Calculated properties

Task: estimate the HSE06 on r2SCAN geometries result for P-doped SnO₂ (P42/mnm, 4.17% of Sn sites substituted, 1.1×10²¹ cm⁻³) (neutral dopants arranged periodically, fixed undoped r2SCAN cell, without spin-orbit interaction) (remark: not checked against measurements).
Answer: Fermi level above the conduction band edge 1.378 eV

Task: estimate the r²SCAN result for the Cᵢ defect in alpha-Al₂O₃ (R3̄c, #167) (charge 0, C1 symmetry, local vibrational mode: the 2nd highest of 2, an asymmetric Al-C-Al stretch) (remark: its lab check passed, but had no case like this).
Answer: isotope shift of the harmonic wavenumber (¹³C in place of ¹²C at the defect's C) -26.2 cm-1

Q: What does r²SCAN give for a Zn atom (neighbours O at 1.89, 1.93, 1.95 and 2.08 Å; nearest metal Zn at 3.10 Å; 2.47 Å from the defect) at interstitial H (charge +1; as a hydroxyl; nearest metals Zn at 2.5 Å, Zn at 2.6 Å, Ga at 2.7 Å, In at 2.7 Å and In at 2.9 Å) in a-InGaZnO (In:Ga:Zn = 2:2:1) (remark: not checked against measurements; a learned potential made the glass; without the cell's charged background, about 0.2 eV higher per unit of positive charge; with the core hole its sign may differ)?
A: The initial-state Zn 1s binding-energy shift (relative to its element's mean in the defect-free film) is -0.21 eV and the initial-state Zn 1s binding-energy shift (relative to the same atom without the defect) is 0.52 eV.

Task: estimate the LAK on r2SCAN geometries result for a Zn atom (neighbours O at 1.92, 1.93, 1.97 and 2.02 Å; nearest metal Ga at 2.93 Å; 4.9 Å from the defect) at an O vacancy holding one H (charge 0; as H on metal; the missing O was bonded to 2 Ga and 1 Zn; nearest metals Ga at 1.9 Å, Ga at 1.9 Å, Zn at 2.0 Å, Ga at 3.6 Å and Ga at 3.6 Å) in a-GaZnO (Ga:Zn = 1:1) (remark: not checked against measurements; a learned potential made the glass; it may ionize in a larger cell; the isotropic part lacks core polarization; this form is never the stable one in HSE06).
Answer: isotropic ⁶⁷Zn hyperfine coupling 15.4 MHz, principal ⁶⁷Zn hyperfine value (smallest in size) 14.4 MHz, principal ⁶⁷Zn hyperfine value (middle in size) 15.1 MHz and principal ⁶⁷Zn hyperfine value (largest in size) 16.7 MHz

Q: What does HSE06 on r2SCAN geometries give for a Zn atom (neighbours O at 1.92, 1.97 and 1.98 Å; nearest metal Ga at 2.86 Å; 1.73 Å from the defect) at an O vacancy (charge +1; the missing O was bonded to 2 Ga and 2 Zn; nearest metals Zn at 1.7 Å, Ga at 1.8 Å, Ga at 2.2 Å, Zn at 2.9 Å and Ga at 3.6 Å) in a-GaZnO (Ga:Zn = 1:2) (remark: a learned potential made the glass; this form is never the stable one in HSE06)?
A: The net s spin on the atom (in its PAW sphere) is 0.029 electrons, the net p spin on the atom (in its PAW sphere) is 0.036 electrons and the net d spin on the atom (in its PAW sphere) is 0.016 electrons.

Q: What does rev-vdW-DF2 give for CO* on W(110) (slab cell with a surface area of 1.14 nm²) (remark: a forced packing, past saturation)?
A: The work function (17.6 per nm²) is 7.11 eV and the mean Bader charge per adsorbate (17.6 per nm²) is -0.40 e.

Q: What does DD-r2SCAN + one-dimensional multiphonon theory with HSE06 coupling give for the Ag_Ga defect in monoclinic Ga₂O₃ (6-fold O-coordinated Ga site, mean distance 2.00 Å, total magnetic moment 0 μB for q = +2 and 1 μB for q = +1) (remark: a lower electronic state was found; the host also self-traps holes; the repulsion is overstated; depends on where the coupling is taken; such values missed their lab check badly, and real capture can be far faster)?
A: The direct multiphonon capture cross-section at 300 K (hole capture at charge +1) is 5e-20 cm².

Q: What does GGA-PBEsol give for polar o-HfO₂ with 6.25% of the cations replaced by Ce ((111) thin film under 0% epitaxial strain, equal biaxial, one Hf₃₀Ce₂O₆₄ SQS supercell, single-domain, Cartesian 1 along the longest lattice vector of the polar cell, 3 along +P with fluorite as the zero of polarization) (remark: not checked against measurements)?
A: The piezoelectric constant d33,f of a clamped film (along its normal) is -2.19 pm/V.

Task: estimate the r2SCAN+rVV10 result for HexSH adsorbed on bare Ru(0001) (molecular adsorption, coverage 0.99 nm⁻²) (remark: at best metastable, as a reacted form is lower in r2SCAN+rVV10).
Answer: shortest bond from adsorbate S to surface Ru 2.30 Å, largest change in S-C bond length on adsorption 0.030 Å and largest change in S-H bond length on adsorption 0.020 Å

Task: estimate the HSE06 result for interstitial H near the interface of monoclinic HfO2(001) on amorphous SiO2 (5.6 Å into the monoclinic HfO2 from interface 2, bonded to 1 O at charge +1, bonded to 3 Hf at charge -1) (remark: one site in one model; its depth differs with its charge).
Answer: net spin moment (charge state -1) 0.00 μB, length of the H atom's shortest bond, to Hf (charge state -1) 1.994 Å and intrinsic atomic orbital (IAO) charge of the H atom (charge state -1) -0.22 e

Task: estimate the ωB97M-V//ωB97X-D3(BJ) result for the gas-phase dissociative ionization e⁻ + GaMe3(OH2) → GaMe3⁺ + H2O + 2 e⁻ (remark: not checked against measurements).
Answer: thermochemical threshold energy at 0 K 8.96 eV

Task: estimate the r2SCAN ΔSCF result for N on Ge's site next to Si on Ge's site in diamond-cubic Ge (Fd-3m) (at the measured lattice, charge -1, atom: Si with 1 N at 1.77 Å and 3 Ge at 2.40 to 2.50 Å, part of the defect) (remark: such values missed their lab check; one k-point can split like atoms by about 0.3 eV; the frozen core may make Si's shifts 10 to 20% too large).
Answer: core-level Si 2p binding-energy shift (relative to Si on Ge's site at charge 0) 0.47 eV, initial-state part of the Si 2p shift (relative to Si on Ge's site at charge 0) 0.36 eV and final-state (screening) part of the Si 2p shift (relative to Si on Ge's site at charge 0) 0.11 eV

Task: estimate the PBE0-D3(BJ)//ωB97X-D3(BJ) result for the gas-phase dissociative ionization e⁻ + SiMe3(dmae) → SiMe3⁺ + dmae + 2 e⁻ (dmae: 2-dimethylaminoethoxo) (remark: not checked against measurements).
Answer: thermochemical threshold energy at 0 K 10.90 eV

Task: estimate the RPBE on r2SCAN+rVV10 geometries result for one Rh atom on free-standing graphene with a divacancy whose 4 rim atoms are alternately substituted by N and O (remark: the same calculation in r2SCAN+rVV10 missed its lab check).
Answer: binding energy (at its deepest site, against the free atom, positive if bound) 2.68 eV, energy relative to the free atom (at the transition state for passing through) -1.36 eV, energy relative to an adatom on the pristine sheet (at its deepest site) -1.78 eV and energy relative to an adatom on the pristine sheet (at the transition state for passing through) -0.46 eV

Q: What does r2SCAN ΔSCF give for a vacancy of As next to interstitial H in zinc-blende GaAs (F-43m) (charge +2, atom: Ga with 3 As at 2.39 to 2.40 Å, 2.9 Å from the defect) (remark: such values missed their lab check, which had only other elements; one k-point can split like atoms by about 0.3 eV)?
A: The core-level Ga 2p binding-energy shift (relative to the perfect crystal) is 0.99 eV, the initial-state part of the Ga 2p shift (relative to the perfect crystal) is 1.02 eV and the final-state (screening) part of the Ga 2p shift (relative to the perfect crystal) is -0.03 eV.

Task: estimate the transition-state theory on r2SCAN+rVV10 result for Mo(CO)6 adsorbed on a full inhibitor layer of (dimethylamino)trimethylsilane (bound by SiMe3(NMe2) + H* → SiC3H9* + C2H7N; 2.8 per nm²) on amorphous SiO2 with 4.1 OH per nm² (1.45 nm² cell) (remark: not checked against measurements; one patch of a glass that a learned potential made; the slab has a lower form; with estimated vibrations).
Answer: Arrhenius activation energy of molecular desorption (250 °C) 0.43 eV, log10 of the prefactor of molecular desorption in s⁻¹ (250 °C) 16.4, log10 of the rate constant of molecular desorption in s⁻¹ (150 °C) 11.2, log10 of the rate constant of molecular desorption in s⁻¹ (250 °C) 12.3 and log10 of the rate constant of molecular desorption in s⁻¹ (350 °C) 12.9

Q: What does RPBE//rev-vdW-DF2 give for CH3C(CH3)NH adsorbed on N-terminated ε-TaN(10-11) (remark: the same calculation in rev-vdW-DF2 missed its lab check on binding energies)?
A: The harmonic free energy of adsorption at 10 Pa (200 °C) is -0.16 eV, the harmonic free energy of adsorption at 10 Pa (300 °C) is 0.14 eV and the harmonic free energy of adsorption at 10 Pa (400 °C) is 0.43 eV.

Q: What does a collision-limit estimate on PBE0-D3(BJ) give for the gas-phase reaction SiHF3 → SiHF2 + F (remark: not checked against measurements)?
A: The log10 of an upper bound on the high-pressure rate constant in s⁻¹ (200 °C) is -54.1, the log10 of an upper bound on the high-pressure rate constant in s⁻¹ (300 °C) is -41.5 and the log10 of an upper bound on the high-pressure rate constant in s⁻¹ (400 °C) is -32.7.

Q: What does HSE06-D3(BJ)//r2SCAN+rVV10 give for the reaction C (adatom) + As (top layer) → C (top layer) + As (adatom) (incorporation of an adatom) on adsorbate-free As-terminated Si(001) surface with 2×1 periodicity (in-plane supercell area 2.36 nm²) (remark: not checked against measurements)?
A: The incorporation energy (negative if favourable) is -0.66 eV.

Q: What does r2SCAN-D4//ωB97X-D3(BJ) give for the gas-phase addition Nb((CH3)3CN)(N(CH3)2)3 + SiH4 → Nb((CH3)3CNH)(N(CH3)2)3(SiH3) (remark: not checked against measurements)?
A: The reaction enthalpy at 298 K is 28.3 kJ/mol.

Task: estimate the PBEsol on HSE06 geometries result for the Fᵢ-As_Si complex in diamond cubic Si (charge +1, spin 1/2, about Cs symmetry, nucleus: As with 4 Si at 2.39 to 2.42 Å, part of the defect, 2.4 Å from the atom with the most spin) (remark: this charge is never the stable one; probably depends on the cell's size; the isotropic part lacks core polarization; in a test radical the isotropic part was over 25% off the all-electron value).
Answer: isotropic ⁷⁵As hyperfine coupling a 394 MHz and axial ⁷⁵As hyperfine coupling b (A∥ = a + 2b) 5.02 MHz

Task: estimate the r2SCAN on HSE06 geometries result for the Alᵢ defect in w-AlN (charge +2, spin 1/2, about C3v symmetry, nucleus: N with 4 Al at 1.87 to 1.89 Å, 5.7 Å from the atom with the most spin, mean of 3 alike) (remark: this charge is never the stable one).
Answer: quadrupole coupling eQVzz/h of ¹⁴N -0.17 MHz and net spin on the atom (in its Voronoi cell) 0.007 electrons

Q: What does HSE06 (relaxed in HSE06) give for N on O's site in amorphous In-Zn oxide (In:Zn = 1:5) (at an O site originally bonded to Zn at 1.93 Å, Zn at 1.99 Å, Zn at 2.04 Å, Zn at 2.07 Å) (remark: a learned potential made the glass; not checked against measurements, and a related check on crystals missed; one site in one model)?
A: The effective correlation energy U is -0.42 eV.

Q: What does HSE06 on r2SCAN geometries give for an O atom (bonded to 2 In and 2 Zn; 3.58 Å from the defect) at interstitial H (charge +1; as a hydroxyl; nearest metals In at 2.5 Å, In at 2.7 Å, In at 2.7 Å, Zn at 2.7 Å and Ga at 2.7 Å) in amorphous InGaZnO4 (cooled at 3 K/ps) (remark: such values missed their lab check; a learned potential made the glass; the sign means little, as η is near 1)?
A: The quadrupole coupling C_Q of ¹⁷O is -1.85 MHz.

Q: What does ωB97M-V//ωB97X-D3(BJ) give for gaseous Ga(tBu) (name: (tert-butyl)gallium) (remark: not checked against measurements)?
A: The adiabatic ionization energy is 6.79 eV.

Q: What does ωB97M-V//ωB97X-D3(BJ) give for gaseous Zr(NH2)3 (name: triamidozirconium)?
A: The change in the cation's energy on relaxing from the neutral's geometry is -0.15 eV.

Task: estimate the optB88-vdW//rev-vdW-DF2 result for the reaction RhCl(CO)2* + AlCl3* → AlCl4* + Rh(CO)2* on Al/Rh-terminated RhAl(110) (remark: the same calculation in rev-vdW-DF2 missed its lab check; a lower path, on which other bonds change too, may exist; only an estimate, as no saddle converged).
Answer: activation barrier from the separately adsorbed reactants 0.17 eV

Q: What does detailed balance with unit sticking on r2SCAN+rVV10//rev-vdW-DF2 give for CH3CH(CH3)NCH2 adsorbed on Ni/Si-terminated NiSi(111) (remark: the same calculation in rev-vdW-DF2 missed its lab check on binding energies)?
A: The log10 of the desorption rate constant in s⁻¹ (200 °C) is -10.6, the log10 of the desorption rate constant in s⁻¹ (300 °C) is -5.5 and the log10 of the desorption rate constant in s⁻¹ (400 °C) is -2.0.

Task: estimate the B3LYP-D4/C-PCM result for the aqueous cleavage of the Si-O bond of Si(OH)3-OSi(OH)3 (a cluster model of SiO2) by F⁻ (no further explicit waters, etchant at 1 mol/L, associative path) (remark: this method missed its lab check; with so few waters the separated reactants lie too high, so the etchant seems too reactive).
Answer: Gibbs energy rise at 25 °C (between the two points that set ωB97M-V's barrier) 57.5 kJ/mol

Task: estimate the r2SCAN+rVV10 result for HfCp(NMe2)3 adsorbed on bare rutile SnO2(110) (molecular adsorption, coverage 0.78 nm⁻²) (remark: partly dissociated, with a bond stretched by over 18%; electrons probably enter the slab's conduction band, so it's sensitive to the cell and method; a lower structure may have been missed; at best metastable, as a reacted form is lower in r2SCAN+rVV10).
Answer: net Bader charge on the adsorbate 1.41 e and vacuum level shift on adsorption -2.83 eV

Task: estimate the r2SCAN with semicore states result for a Zn atom (bonded to 4 O at 1.90 to 2.17 Å) in a-InGaZnO (In:Ga:Zn = 1:3:2) (pristine, quenched model 3) (remark: such values missed their lab check; a learned potential made the glass; the sign means little, as η is near 1).
Answer: quadrupole coupling C_Q of ⁶⁷Zn -24.5 MHz

Task: estimate the ωB97X-D3(BJ) result for gaseous SbBr2⁻ (triplet, anion of: antimony dibromide) (remark: a ground state's spin is unsure).
Answer: harmonic wavenumber (mode 1 of 4 in ascending order) 31 cm-1, harmonic wavenumber (mode 2 of 4 in ascending order) 32 cm-1, harmonic wavenumber (mode 3 of 4 in ascending order) 153 cm-1 and harmonic wavenumber (mode 4 of 4 in ascending order) 153 cm-1